We ran rVV10 on PPd2(111) in #225 (film thickness 19.6 Å) (remark: doubtful: it includes the strain energy of another functional's geometry) and found that its surface energy is 1.0 J/m^2. When a neutral O interstitial in Ba2MgSbO6 in Fm-3m (30-atom cell) is calculated with LDA, the mean density of states in a window of roughly ±0.4 eV centred on EF is 0.556 states/eV per atom. When N3Sr2V(001) in #15 (film thickness 18.3 Å) is calculated with HSE06, the theoretical band gap is 2.6 eV. When Ba8Pt3Rh in #166 is calculated with PBEsol, the mean density of states in a window of roughly ±0.4 eV centred on EF is 0.582 states/eV per atom. When Cd on the Cu site in CuF6Y in #148 (1-in-4 replacement) is calculated with LDA+U, the cell spin magnetic moment is 7 Bohr magnetons and the maximum local spin moment is 1.135 Bohr magnetons. We ran LDA on a nanosheet of Pt3S2Se6Sn in #6 (1L nanosheet) (remark: doubtful) and found that its IP is 5.8 eV. When Au3In3S3TeSe2 in Cm is calculated with PET-OMat-S (machine-learned potential), the maximum zone-centre vibrational frequency of the computational cell is 216.8 1/cm and the ΔH_mix relative to AuInSTe (R3m) and AuInSSe (R3m) is 3.728 meV per atom. We ran BEEF-vdW on Sn on the Si site (next to 1 Mo, 5 Pt and 2 Si) in MoPt2Si3 in #26 (1-in-12 replacement) and found that its substitution energy E_sub is 1.0 eV. When Mn on the Sb site in CuSbSe in #198 (1-in-8 replacement) is calculated with r²SCAN, the substitution energy E_sub is -0.3 eV. When a neutral Li antisite on the Ag site (site 1 of 2) in Ag2BiCl6Li in #146 (30-atom supercell) is calculated with HSE06, the theoretical maximum gap around the Fermi energy is 4.215 eV and the theoretical electronic gap between occupied and empty levels is 4.215 eV. We ran HSE06 on NbRu3Ti2 in #123 and found that its K0 is 252 GPa. We ran r²SCAN on a neutral missing Ge atom in GeMoO4 in #109 (24-atom supercell) and found that its mean density of states in a window of roughly ±0.4 eV centred on EF is 0.128 states/eV per atom, its spin polarization near the Fermi level is 79.80 %, its cell spin magnetic moment is 4 Bohr magnetons and its maximum local spin moment is 1.161 Bohr magnetons. When a neutral missing Ga atom in Ga2La6NO in #225 (supercell size: 30 atoms, reference: pure elements) is calculated with PET-MAD-S 1.6 (machine-learned potential), the formation energy is 2.5 eV. We ran LDA on Bi on the Fe site in L12 Fe3Ge (with 8.33% bismuth) and found that its mean density of states in a window of roughly ±0.4 eV centred on EF is 0.889 states/eV per atom, its spin polarization near the Fermi level is -42.48 %, its cell spin magnetic moment is 27.54 Bohr magnetons and its maximum local spin moment is 2.644 Bohr magnetons. When Ta on the Sc site in AgPt2Sc in #139 (1-in-8 replacement) is calculated with PBEsol, the substitution energy E_sub is 1.2 eV. When Pd4Sc5Zn(110) in #123 (film thickness 9.2 Å) is calculated with r²SCAN+rVV10, the surface energy is 1.5 J/m^2. When a neutral Zn-on-Pt antisite (site 3 of 4) in Pt9ZnSn2 in P4/mmm (24-atom cell) is calculated with r²SCAN, the mean density of states in a window of roughly ±0.4 eV centred on EF is 0.426 states/eV per atom. When the (100) surface of Ag2HgSiSe4 in I-42m (11.7 Å film) is calculated with PBEsol, the theoretical minimum vertical band gap is 1.063 eV. When Ag2SnS2Te in Cmc21 is calculated with HSE06, the theoretical band gap is 1.2 eV. We ran B1WC on Cd on the Tl site in Br5Sn2Tl in #69 (1-in-4 replacement) and found that its theoretical electronic gap between occupied and empty levels is 1.319 eV, its cell spin magnetic moment is 1 Bohr magnetons and its maximum local spin moment is 0.346 Bohr magnetons. We ran r²SCAN on As2CdCs2Sr in #115 and found that its polycrystalline shear modulus in the Voigt-Reuss-Hill approximation is 11.39 GPa, its polycrystalline Young's modulus (Hill) is 29.16 GPa, its elastic stiffness coefficient c11 is 42.49 GPa, its elastic stiffness coefficient c12 is 16.18 GPa, its elastic stiffness coefficient c13 is 13.30 GPa and its elastic stiffness coefficient c33 is 31.23 GPa. We ran HSE06 on a neutral La vacancy in LaNi4Si in Cmmm (36-atom cell, from the pure elements) (remark: doubtful: it includes the strain energy of another functional's geometry) and found that its formation energy is 4.3 eV. We ran r²SCAN on a (001) film of ZrPdIn2 (about 10 Å thick (on the ordered crystal's own axes), with Tl for the outermost In) and found that its workfunction is 4.1 eV. When As3BiPd4(010) in #44 (film thickness 12.0 Å) is calculated with HSE06 (remark: doubtful: it includes the strain energy of another functional's geometry), the surface energy is 1.0 J/m^2. When AlO3Sc(010) in #11 (film thickness 9.7 Å) is calculated with r²SCAN, the CBM depth below vacuum is 1.4 eV. We ran PBEsol on C2Cr2MoNb(110) in #99 (film thickness 6.5 Å) and found that its workfunction is 4.5 eV. We ran WC on In on the Sn site in AgCu4Sn in #216 (1-in-4 replacement) (remark: doubtful: it includes the strain energy of another functional's geometry) and found that its substitution energy E_sub is 0.0 eV. When Au2BaGa2 in #139 is calculated with HSE12s, the mean density of states in a window of roughly ±0.4 eV centred on EF is 0.460 states/eV per atom. We ran PBEsol+DMFT on the (110) surface of Ti2CoGa in P4/mmm (3.9 Å film) and found that its maximum long-time d-shell magnetic moment in the paramagnetic phase is 0.213 Bohr magnetons, its largest equal-time local magnetic moment of any d shell is 1.666 Bohr magnetons and its mass enhancement factor is 1.248. When a neutral Ga antisite on the In site (next to 1 N) in ordered In1.5Ga1.5N2As in #8 (36-atom supercell) is calculated with r²SCAN+D4, the mean density of states in a window of roughly ±0.4 eV centred on EF is 0.062 states/eV per atom. We ran HISS on Pd2Ta(010) in #71 (film thickness 9.6 Å) and found that its theoretical band gap is 0.0 eV. When Hf6CO2 in P-31m is calculated with r²SCAN, the K0 is 180 GPa.